Relaxed structures from a DFT study of interstitial O near the interface of amorphous HfO2 on amorphous In3GaZn2O8

They can include metastable forms and reference structures, such as a clean host or a free molecule. Learned potentials proposed many of the starting structures, and made any amorphous part.

A periodic cell (Ga10Hf40In30O161Zn20, charge +2), relaxed in r2SCAN:
261
Lattice="11 0 0 0 11 0 0 0 26.6804" pbc="T T T"
In 1.756 9.232 0.23
O 4.359 5.729 0.357
O 5.116 10.955 0.533
Ga 0.827 4.073 0.746
O 3.483 8.237 0.742
In 9.643 1.815 0.925
O 10.505 5.399 0.919
Zn 5.113 1.832 1.083
O 0.368 7.81 1.121
O 6.997 5.263 1.419
Zn 6.816 7.221 1.431
O 7.64 9.858 1.419
O 8.829 7.336 1.515
In 9.785 9.374 1.763
O 0.587 2.587 1.909
O 0.775 10.201 1.907
In 1.915 0.953 1.962
O 1.889 5.035 2.021
In 4.799 9.478 2.027
In 3.575 6.443 2.127
O 6.991 8.996 2.323
Zn 7.277 0.554 2.412
O 3.592 2.155 2.409
In 8.877 5.266 2.352
Ga 0.673 6.46 2.41
O 9.285 0.412 2.483
O 6.456 2.334 2.513
Zn 5.865 4.141 2.472
O 9.152 3.207 2.766
O 5.23 7.5 2.844
O 3.139 10.423 3.002
Zn 2.99 3.749 3.331
O 2.054 7.336 3.3
O 4.542 4.957 3.525
O 5.788 10.812 3.557
O 10.437 5.976 3.677
In 1.545 9.252 3.744
Zn 4.227 0.905 3.868
O 10.244 9.094 3.885
Zn 7.773 2.518 4.013
In 10.981 3.344 3.983
O 7.822 5.615 4.239
O 0.687 1.264 4.277
In 9.939 0.124 4.534
In 5.692 6.553 4.706
In 9.168 7.413 4.682
O 1.814 3.931 4.817
O 8 0.72 4.932
O 7.204 8.046 5.057
In 6.606 9.95 5.315
O 3.484 1.404 5.516
O 9.757 3.654 5.636
O 7.037 3.107 5.722
O 3.788 6.915 5.713
O 1.832 9.328 5.793
Ga 8.073 4.672 5.864
In 1.522 1.175 6.244
In 2.584 5.257 6.227
O 4.709 9.74 6.323
O 6.257 5.471 6.404
O 10.635 0.058 6.54
O 9.885 7.955 6.553
Ga 3.334 8.485 6.552
Ga 4.242 0.442 6.911
Zn 5.483 3.594 6.889
In 7.631 1.429 6.978
Zn 0.295 9.188 6.997
O 7.424 10.371 7.201
O 5.554 1.605 7.428
O 8.799 5.339 7.444
O 3.812 4.231 7.517
O 1.005 5.531 7.498
In 10.553 3.986 7.675
O 2.719 0.328 7.913
O 0.839 2.276 7.935
Ga 9.129 7.079 7.94
O 9.072 2.339 8.104
Zn 6.355 6.078 8.202
O 2.83 8.099 8.288
In 10.321 0.597 8.588
O 6.317 4.092 8.818
O 7.523 7.569 8.76
O 0.494 9.775 8.875
Zn 1.45 6.733 8.993
In 7.018 9.689 9.099
O 10.402 7.036 9.281
Zn 5.41 1.321 9.442
Zn 2.128 1.948 9.355
In 2.635 9.808 9.523
In 4.304 4.473 9.585
O 4.963 10.39 9.594
O 7.279 1.205 9.701
O 9.047 10.049 9.734
In 8 3.375 9.765
O 10.03 4.259 9.8
O 5.265 6.439 9.842
O 3.976 2.45 9.894
O 2.631 5.653 10.243
Ga 10.504 8.816 10.263
O 10.442 1.206 10.554
O 2.301 0.467 10.734
O 1.313 8.006 10.713
Ga 9.796 5.926 10.785
In 7.003 7.083 11.027
In 3.748 7.202 11.118
O 1.643 2.957 11.209
O 8.002 5.279 11.181
O 6.648 9.119 11.179
In 8.519 0.573 11.26
O 9.171 7.685 11.335
In 10.59 3.059 11.594
O 3.526 9.168 11.588
Ga 5.138 10.135 11.574
O 8.482 2.702 11.769
Zn 0.788 0.421 11.889
In 3.567 1.937 11.94
O 4.053 4.088 12.089
In 2.022 4.793 12.124
O 10.83 9.716 12.091
O 5.429 0.902 12.231
O 10.864 5.249 12.182
O 5.386 6.778 12.548
In 1.339 8.344 12.797
Zn 8.04 4.224 12.909
In 9.142 8.805 13.115
O 8.1 10.72 13.071
O 10.776 1.514 13.167
O 2.586 6.596 13.189
Ga 4.982 5.115 13.268
O 2.552 0.965 13.527
O 5.199 9.865 13.668
O 6.388 4.096 13.802
O 10.704 7.505 13.884
O 1.206 3.911 13.963
Zn 5.869 8.059 13.993
O 7.72 7.696 14.053
Hf 6.347 0.433 14.234
Zn 3.372 10.361 14.334
O 9.2 4.578 14.414
Hf 10.97 5.589 14.391
Zn 9.736 0.694 14.657
Hf 1.176 2.009 14.704
O 2.23 8.772 14.682
O 4.31 5.302 15.004
O 5.177 1.935 15.088
O 8.057 0.421 15.425
Hf 3.136 6.996 15.354
O 0.461 10.955 15.379
O 10.383 2.41 15.639
Zn 8.283 6.729 15.565
O 4.895 7.983 15.673
Hf 5.8 3.902 15.776
O 1.482 5.919 15.834
O 2.443 2.374 16.222
O 5.825 10.763 16.171
O 9.985 5.957 16.264
O 3.095 10.731 16.277
O 7.461 2.803 16.386
Hf 9.223 3.876 16.439
O 6.965 5.441 16.379
Hf 1.351 9.74 16.671
Hf 4.331 1.201 16.852
O 7.64 7.95 17.044
Hf 5.812 8.944 17.202
Hf 7.789 0.927 17.341
O 4.626 3.414 17.347
O 2.505 7.836 17.289
O 10.802 8.299 17.37
O 0.144 4.099 17.564
Hf 0.655 6.432 17.661
O 9.486 10.695 17.673
Hf 2.036 3.324 17.913
O 9.256 2.099 18.226
O 8.629 4.658 18.227
O 5.936 1.276 18.313
Hf 7.066 6.043 18.344
Hf 9.043 8.816 18.335
O 5.309 7.389 18.426
O 4.489 9.906 18.524
O 7.226 10.035 18.513
O 1.295 10.672 18.474
O 3.361 1.871 18.676
O 2.187 5.19 18.716
O 0.899 2.146 19.123
Hf 10.496 0.566 19.234
O 5.991 4.81 19.336
Hf 5.231 2.996 19.439
Hf 10.077 3.68 19.428
Hf 3.595 8.151 19.358
O 10.688 5.865 19.492
O 8.353 7.189 19.482
O 1.485 7.716 19.729
O 10.013 9.479 20.006
Hf 5.909 10.707 20.036
Hf 2.51 0.666 20.096
O 6.835 2.436 20.483
Hf 1.537 5.78 20.645
O 4.527 1.042 20.734
O 9.83 1.945 20.697
O 8.732 4.497 20.724
O 3.625 6.589 20.66
O 2.731 9.697 20.73
O 5.108 9.049 20.92
O 0.645 0.181 21.007
O 0.497 3.994 21.04
O 4.284 3.69 21.135
Hf 9.309 6.344 21.129
Hf 0.716 9.068 21.19
O 7.372 10.68 21.355
O 2.305 1.923 21.719
O 0.116 6.975 21.878
Hf 7.503 3.475 21.973
Hf 0.321 2.142 22.078
O 8.039 7.607 22.075
Hf 4.4 5.488 22.21
O 6.415 5.189 22.376
O 2.271 5.626 22.544
Hf 3.93 9.121 22.592
Hf 8.234 9.524 22.615
Hf 4.154 2.147 22.652
O 1.986 8.55 22.821
O 10.245 9.392 22.791
O 4.183 0.024 23.125
O 8.861 5.362 23.07
O 6.204 2.36 23.238
O 8.92 2.604 23.259
O 4.837 7.352 23.279
O 4.052 4.051 23.631
O 0.61 0.676 23.723
O 0.454 3.251 23.812
Hf 7.245 6.578 23.768
Hf 1.374 6.86 23.831
O 7.249 8.662 24.215
O 8.614 10.9 24.227
Hf 9.742 4.206 24.52
Hf 7.549 1.712 24.65
O 3.223 1.838 24.569
Hf 10.522 10.241 24.678
O 6.134 0.209 24.892
O 10.944 5.901 24.903
O 3.778 9.187 24.88
O 5.77 5.787 25.022
O 2.833 6.315 25.067
O 0.602 8.502 25.232
Hf 4.137 0.117 25.268
Hf 1.189 1.898 25.261
O 8.069 3.501 25.48
O 8.396 6.268 25.46
Hf 3.872 4.305 25.601
Hf 4.517 7.374 25.623
Hf 7.279 9.886 25.948
O 10.874 0.55 26.204
O 10.608 3.122 26.193
O 9.29 9.149 26.18
O 2.176 3.516 26.292
Zn 6.764 4.639 26.285
Hf 10.003 7.104 26.325
O 5.301 3.129 26.364
O 2.417 0.301 26.523
O 7.957 0.939 26.603
O 6.11 8.31 26.596

A periodic cell (Ga10Hf40In30O161Zn20), relaxed in r2SCAN:
261
Lattice="11 0 0 0 11 0 0 0 26.6804" pbc="T T T"
In 1.744 9.267 0.25
O 4.352 5.828 0.364
O 5.061 0.13 0.483
Ga 0.826 4.093 0.743
O 3.518 8.308 0.773
In 9.624 1.858 0.938
O 10.501 5.401 0.929
Zn 5.034 1.963 1.102
Zn 7.001 7.3 1.065
O 0.46 7.767 1.082
O 7.519 9.78 1.345
O 7.023 5.303 1.368
O 8.89 7.366 1.521
In 9.611 9.425 1.771
O 0.567 2.613 1.902
In 4.803 9.664 1.904
O 0.688 10.2 1.894
In 1.854 0.963 1.993
O 1.912 5.05 2.007
In 3.578 6.511 2.14
Zn 7.221 0.44 2.275
O 3.548 2.178 2.438
In 8.858 5.281 2.358
Ga 0.667 6.452 2.406
O 9.244 0.454 2.483
O 6.456 2.311 2.469
Zn 5.948 4.154 2.452
O 6.02 8.12 2.584
O 9.135 3.217 2.771
O 3.089 10.454 2.952
Zn 3.013 3.813 3.322
O 2.027 7.323 3.327
O 4.598 5.013 3.447
O 4.835 7.731 3.411
O 5.767 10.781 3.534
O 10.435 5.95 3.679
In 1.513 9.248 3.71
Zn 4.217 0.9 3.863
O 10.201 9.078 3.876
Zn 7.74 2.41 3.969
In 10.969 3.351 3.988
O 0.679 1.251 4.26
O 7.809 5.566 4.26
In 9.924 0.11 4.52
In 9.173 7.377 4.707
O 1.822 3.916 4.805
O 7.977 0.635 4.93
In 5.718 6.452 4.851
O 7.224 7.983 5.132
In 6.572 9.882 5.284
O 3.475 1.348 5.523
O 7.03 3.03 5.683
O 9.773 3.612 5.653
O 3.77 6.803 5.812
O 1.825 9.279 5.764
Ga 8.069 4.583 5.873
In 1.513 1.147 6.241
In 2.549 5.171 6.304
O 4.69 9.673 6.322
O 10.636 0.024 6.523
O 6.284 5.365 6.475
Ga 3.311 8.42 6.543
O 9.908 7.904 6.571
Ga 4.227 0.372 6.916
In 7.608 1.365 6.949
Zn 5.462 3.506 6.939
Zn 0.304 9.156 6.991
O 7.402 10.304 7.19
O 5.547 1.518 7.437
O 8.795 5.289 7.454
O 0.955 5.488 7.527
O 3.768 4.127 7.567
In 10.53 3.938 7.698
O 2.698 0.282 7.909
O 0.821 2.231 7.938
Ga 9.13 7.029 7.948
O 9.036 2.285 8.094
Zn 6.39 5.991 8.256
O 2.801 8.078 8.29
In 10.292 0.552 8.575
O 7.527 7.519 8.777
O 6.303 4.019 8.871
O 0.471 9.741 8.871
Zn 1.439 6.706 8.995
In 7 9.643 9.093
O 10.389 6.993 9.304
Zn 5.396 1.273 9.445
Zn 2.119 1.92 9.358
In 2.61 9.782 9.531
In 4.287 4.429 9.607
O 4.936 10.341 9.605
O 7.262 1.142 9.729
O 9.031 9.995 9.732
In 7.99 3.293 9.79
O 10.005 4.204 9.82
O 3.968 2.402 9.911
O 5.26 6.397 9.859
O 2.627 5.636 10.25
Ga 10.488 8.771 10.267
O 10.405 1.179 10.531
O 1.316 8.006 10.72
O 2.289 0.434 10.751
Ga 9.775 5.88 10.794
In 6.998 7.049 11.041
In 3.741 7.188 11.107
O 1.635 2.947 11.197
O 7.985 5.236 11.192
O 6.63 9.08 11.176
In 8.515 0.513 11.268
O 9.152 7.639 11.354
In 10.586 3.009 11.607
O 3.521 9.14 11.631
Ga 5.132 10.109 11.577
O 8.473 2.65 11.803
Zn 0.743 0.366 11.854
In 3.541 1.899 11.944
O 4.045 4.064 12.09
In 2.012 4.777 12.118
O 10.786 9.678 12.086
O 5.42 0.874 12.239
O 10.853 5.221 12.19
O 5.37 6.762 12.557
In 1.344 8.347 12.794
Zn 8.05 4.194 12.921
In 9.13 8.773 13.123
O 8.063 10.668 13.07
O 10.814 1.493 13.166
O 2.563 6.577 13.206
Ga 4.972 5.094 13.263
O 2.606 0.98 13.584
O 5.209 9.843 13.686
O 6.39 4.097 13.805
O 10.714 7.5 13.891
O 1.226 3.917 13.97
Zn 5.866 8.036 14
O 7.713 7.661 14.062
Hf 6.355 0.42 14.22
Zn 3.385 10.354 14.34
O 9.201 4.587 14.425
Hf 10.98 5.585 14.389
Zn 9.774 0.71 14.686
Hf 1.181 2.021 14.7
O 2.238 8.767 14.686
O 4.308 5.291 15.002
O 5.201 1.937 15.099
Hf 3.138 6.984 15.348
O 8.071 0.464 15.405
O 0.477 10.935 15.385
Zn 8.291 6.703 15.572
O 10.435 2.419 15.677
O 4.895 7.972 15.685
Hf 5.814 3.906 15.777
O 1.494 5.907 15.847
O 2.468 2.377 16.227
O 5.85 10.766 16.176
O 10.006 5.958 16.264
O 3.116 10.723 16.29
O 7.48 2.824 16.39
Hf 9.264 3.862 16.439
O 6.934 5.469 16.388
Hf 1.368 9.737 16.669
Hf 4.338 1.208 16.846
O 7.653 7.963 17.036
Hf 5.822 8.947 17.199
Hf 7.795 0.94 17.327
O 2.513 7.832 17.294
O 4.642 3.432 17.352
O 10.809 8.302 17.375
O 0.155 4.125 17.594
Hf 0.657 6.432 17.664
O 9.49 10.703 17.658
Hf 2.042 3.335 17.905
O 9.256 2.102 18.235
O 8.633 4.663 18.219
O 5.946 1.293 18.31
Hf 7.083 6.035 18.349
Hf 9.048 8.825 18.328
O 5.319 7.405 18.435
O 4.5 9.919 18.521
O 7.234 10.045 18.517
O 1.3 10.676 18.474
O 3.371 1.891 18.672
O 2.206 5.199 18.724
O 0.912 2.151 19.115
Hf 10.5 0.582 19.218
Hf 5.239 3.018 19.436
Hf 10.067 3.696 19.428
O 5.985 4.837 19.355
Hf 3.608 8.165 19.351
O 10.697 5.886 19.504
O 8.365 7.203 19.474
O 1.496 7.731 19.732
O 10.008 9.499 20.006
Hf 5.916 10.729 20.031
Hf 2.513 0.69 20.085
O 6.846 2.469 20.477
Hf 1.545 5.792 20.641
O 4.534 1.072 20.723
O 9.841 1.955 20.686
O 8.741 4.526 20.736
O 3.637 6.612 20.663
O 2.741 9.724 20.72
O 5.114 9.071 20.915
O 0.651 0.199 20.999
O 0.502 4.007 21.037
O 4.294 3.72 21.141
Hf 9.316 6.372 21.133
Hf 0.726 9.091 21.175
O 7.364 10.715 21.361
O 2.309 1.946 21.706
O 0.124 6.994 21.881
Hf 7.486 3.519 21.966
Hf 0.321 2.157 22.072
O 8.039 7.638 22.05
Hf 4.411 5.521 22.216
O 6.422 5.242 22.38
O 2.276 5.652 22.54
Hf 4.153 2.178 22.645
Hf 3.928 9.161 22.577
Hf 8.264 9.551 22.598
O 1.989 8.576 22.8
O 10.275 9.41 22.78
O 4.203 0.058 23.103
O 8.873 5.425 23.087
O 6.199 2.391 23.218
O 8.939 2.64 23.209
O 4.819 7.404 23.285
O 4.05 4.082 23.636
O 0.632 0.7 23.713
O 0.465 3.27 23.802
Hf 7.266 6.641 23.794
Hf 1.361 6.894 23.812
O 7.332 8.702 24.193
O 8.658 10.943 24.205
Hf 9.758 4.222 24.496
Hf 7.566 1.727 24.607
O 3.218 1.859 24.553
Hf 10.55 10.261 24.669
O 6.152 0.233 24.884
O 10.941 5.924 24.892
O 3.723 9.236 24.872
O 5.755 5.834 25.01
O 2.811 6.331 25.058
Hf 4.141 0.158 25.248
O 0.637 8.521 25.215
Hf 1.187 1.915 25.266
O 8.049 3.554 25.393
O 8.385 6.355 25.503
Hf 3.847 4.388 25.597
Hf 4.489 7.431 25.596
Hf 7.36 9.959 25.995
O 10.862 0.585 26.187
O 10.598 3.151 26.18
O 9.346 9.166 26.155
O 2.173 3.544 26.282
Zn 6.754 4.649 26.255
Hf 10.061 7.139 26.336
O 5.267 3.225 26.373
O 6.081 8.375 26.425
O 2.393 0.327 26.513
O 7.976 1.043 26.549

A periodic cell (Ga10Hf40In30O161Zn20, charge +1, net moment 1 μB), relaxed in r2SCAN:
261
Lattice="11 0 0 0 11 0 0 0 26.6804" pbc="T T T"
In 1.757 9.234 0.25
O 4.379 5.723 0.32
O 5.089 10.96 0.511
Ga 0.842 4.057 0.735
O 3.506 8.245 0.731
O 10.521 5.372 0.918
In 9.635 1.808 0.955
Zn 5.081 1.823 1.063
O 0.455 7.747 1.102
O 7.011 5.308 1.456
Zn 6.951 7.437 1.511
O 7.443 9.632 1.49
O 8.908 7.33 1.591
In 9.67 9.367 1.813
O 0.576 2.595 1.911
O 0.743 10.179 1.88
In 1.874 0.93 1.987
O 1.974 5.005 1.975
In 4.874 9.48 1.98
In 3.684 6.478 2.086
Zn 7.249 0.366 2.332
O 3.564 2.141 2.392
Zn 5.914 4.06 2.377
In 8.89 5.264 2.355
Ga 0.78 6.422 2.371
O 9.264 0.37 2.495
O 6.412 2.218 2.514
O 9.128 3.192 2.758
O 5.391 7.582 2.816
O 3.151 10.401 2.953
Zn 2.997 3.76 3.3
O 2.158 7.293 3.291
O 4.594 4.953 3.439
O 5.785 10.689 3.569
O 10.601 5.818 3.655
Zn 4.269 0.881 3.802
In 1.627 9.21 3.752
O 10.451 9.06 3.904
Zn 7.754 2.409 3.953
In 10.967 3.379 3.975
O 0.672 1.276 4.252
O 7.958 5.718 4.282
O 7.767 8.498 4.284
In 9.97 0.062 4.54
In 5.642 6.441 4.673
In 9.468 7.304 4.686
O 1.854 3.827 4.846
O 8.044 0.69 4.948
In 6.609 10.005 5.371
O 3.508 1.365 5.455
O 6.963 7.924 5.451
O 7.059 3.076 5.646
O 9.787 3.686 5.655
Ga 8.065 4.653 5.838
O 3.804 6.832 5.781
O 1.897 9.156 5.834
In 1.54 1.354 6.197
In 2.572 5.187 6.263
O 6.25 5.385 6.358
O 4.724 9.712 6.404
O 10.726 0.072 6.536
O 9.908 7.98 6.573
Ga 3.403 8.407 6.633
Ga 4.224 0.431 6.877
In 7.653 1.453 6.947
Zn 5.467 3.538 6.86
Zn 0.35 9.206 6.99
O 7.503 10.38 7.219
O 5.576 1.546 7.396
O 8.758 5.359 7.442
O 3.77 4.123 7.53
O 0.961 5.566 7.46
In 10.518 4.013 7.686
O 2.697 0.4 7.872
O 0.839 2.337 7.933
Ga 9.112 7.101 7.934
O 9.075 2.328 8.114
Zn 6.454 6.008 8.138
O 2.971 8.08 8.448
In 10.338 0.586 8.565
O 6.349 4.027 8.801
O 7.515 7.579 8.755
O 0.541 9.749 8.893
Zn 1.382 6.681 8.998
In 7.039 9.7 9.099
O 10.372 7.023 9.282
Zn 5.424 1.307 9.402
Zn 2.119 2.044 9.367
In 2.659 9.949 9.465
In 4.346 4.434 9.555
O 4.942 10.383 9.6
O 7.284 1.152 9.726
O 5.325 6.382 9.746
O 9.086 10.022 9.732
In 8.008 3.329 9.793
O 10.016 4.254 9.814
O 4.004 2.431 9.902
O 2.668 5.622 10.193
Ga 10.52 8.777 10.267
O 10.438 1.218 10.521
In 3.731 7.357 10.643
O 1.286 7.882 10.75
O 2.304 0.518 10.752
Ga 9.775 5.909 10.803
In 6.975 7.064 11.025
O 1.655 3 11.184
O 7.979 5.257 11.206
O 6.636 9.11 11.164
In 8.547 0.54 11.259
O 9.142 7.657 11.33
In 10.614 3.051 11.616
O 3.499 9.154 11.57
Ga 5.124 10.126 11.578
Zn 0.745 0.361 11.816
O 8.5 2.672 11.796
In 3.579 1.943 11.937
O 4.05 4.077 12.107
In 2.045 4.832 12.089
O 10.819 9.669 12.08
O 5.444 0.894 12.239
O 10.861 5.232 12.19
O 5.243 6.819 12.453
In 1.336 8.298 12.797
Zn 8.088 4.209 12.936
In 9.116 8.754 13.105
O 8.145 10.702 13.09
O 10.816 1.489 13.154
Ga 4.988 5.16 13.222
O 2.242 6.457 13.456
O 2.653 0.973 13.572
O 5.204 9.855 13.652
O 6.412 4.174 13.789
O 10.655 7.505 13.925
Zn 5.794 8.016 13.948
O 1.22 3.846 13.951
O 7.654 7.647 14.011
Hf 6.336 0.443 14.222
O 9.32 4.454 14.425
Hf 0.075 5.588 14.405
Zn 3.403 10.318 14.361
Zn 9.707 0.634 14.552
Hf 1.244 1.953 14.644
O 2.204 8.784 14.69
O 4.337 5.347 14.984
O 5.194 1.97 15.074
O 0.427 0.027 15.417
O 8.043 0.481 15.411
Hf 3.084 6.972 15.384
O 10.317 2.457 15.583
Zn 8.31 6.805 15.558
O 4.846 8.004 15.657
Hf 5.803 3.931 15.751
O 1.503 5.826 15.961
O 5.795 10.781 16.149
O 2.416 2.387 16.226
O 9.982 5.99 16.245
O 3.073 10.757 16.283
O 7.439 2.83 16.406
O 7.057 5.422 16.366
Hf 9.161 3.966 16.507
Hf 1.339 9.756 16.682
Hf 4.314 1.244 16.839
O 7.611 7.974 17.034
Hf 5.771 8.963 17.182
Hf 7.773 0.958 17.328
O 4.62 3.443 17.317
O 2.453 7.867 17.291
O 10.767 8.327 17.379
O 0.093 4.103 17.579
Hf 0.627 6.467 17.708
O 9.456 10.719 17.677
Hf 1.999 3.356 17.904
O 9.271 2.134 18.177
O 5.915 1.298 18.297
O 8.606 4.702 18.285
Hf 7.047 6.073 18.341
Hf 9.008 8.843 18.349
O 5.279 7.402 18.404
O 4.466 9.918 18.515
O 7.196 10.053 18.506
O 1.281 10.688 18.47
O 3.347 1.914 18.669
O 2.163 5.199 18.743
O 0.89 2.158 19.12
Hf 10.485 0.582 19.23
O 5.956 4.843 19.315
Hf 5.223 3.024 19.429
Hf 3.584 8.167 19.38
Hf 10.061 3.696 19.456
O 10.669 5.875 19.517
O 8.324 7.213 19.491
O 1.466 7.725 19.733
O 10.004 9.502 19.996
Hf 5.887 10.71 20.036
Hf 2.497 0.694 20.09
O 6.824 2.454 20.474
O 4.508 1.05 20.72
O 9.809 1.95 20.685
Hf 1.522 5.787 20.668
O 3.614 6.6 20.669
O 2.704 9.719 20.729
O 8.731 4.503 20.766
O 5.071 9.043 20.895
O 0.628 0.197 21.002
O 0.489 3.993 21.048
O 4.287 3.699 21.134
Hf 9.286 6.361 21.155
Hf 0.693 9.084 21.202
O 7.318 10.661 21.385
O 2.291 1.931 21.722
O 0.099 6.984 21.886
Hf 7.483 3.47 21.988
Hf 0.303 2.141 22.091
O 8.02 7.627 22.094
Hf 4.407 5.498 22.219
O 6.424 5.201 22.375
Hf 4.151 2.151 22.649
O 2.267 5.633 22.552
Hf 3.907 9.126 22.592
Hf 8.201 9.539 22.675
O 1.966 8.558 22.818
O 10.219 9.404 22.794
O 4.197 0.025 23.109
O 8.877 5.394 23.097
O 6.195 2.345 23.246
O 8.911 2.612 23.265
O 4.817 7.367 23.27
O 4.053 4.053 23.622
O 0.609 0.667 23.722
O 0.448 3.245 23.813
Hf 7.274 6.587 23.807
Hf 1.369 6.864 23.849
O 7.28 8.648 24.279
O 8.627 10.924 24.255
Hf 9.737 4.2 24.542
O 3.235 1.837 24.556
Hf 7.534 1.701 24.684
Hf 10.514 10.242 24.699
O 6.145 0.186 24.927
O 10.947 5.897 24.914
O 3.758 9.186 24.858
O 5.774 5.78 24.989
O 2.824 6.304 25.067
O 0.598 8.498 25.234
Hf 4.139 0.109 25.254
Hf 1.189 1.884 25.267
O 8.051 3.508 25.485
O 8.411 6.252 25.511
Hf 3.886 4.294 25.597
Hf 4.52 7.373 25.596
Hf 7.289 9.883 26.097
O 10.862 0.557 26.203
O 10.606 3.107 26.193
O 9.303 9.141 26.225
O 2.181 3.502 26.272
Zn 6.807 4.726 26.312
O 5.318 3.143 26.379
Hf 10.043 7.104 26.358
O 2.408 0.305 26.499
O 7.943 0.952 26.644
O 6.071 8.261 26.587
